{"formula": "a-HfO2 with a surface OH coverage of 6.7 per nm²", "case": "reaction [I]* + HfCp(NMe2)3 → NMe2* + [I]Hf(C5H5)(NMe2)2 (HfCp(NMe2)3 = (cyclopentadienyl)tris(dimethylamido)hafnium) at a full inhibitor layer of iodoethane (bound by EtI → C2H5* + I*; 1.7 per nm²), less one molecule per cell,, 1.19 nm² cell", "xc": "r2SCAN+rVV10", "remark": "one patch of a glass that a learned potential made", "Bader charge of the reacting I atom at the transition state [e]": -0.67, "Bader charge of the reacting N atom at the transition state [e]": -1.25}
{"formula": "H-covered 3C-SiC(001)-2×1", "case": "band of the bend of SiH bonded to two C and Si (the higher in wavenumber of 2 such; 3 modes per cell) at the reacting site before the step CH3(g) + H* → CH4(g) (at a surface Si atom), 1.5 nm² cell", "xc": "PBEsol", "remark": "not checked against measurements; less sure, as it couples to atoms that were held", "infrared intensity (per cell, field normal to the surface) [km/mol]": 0.2}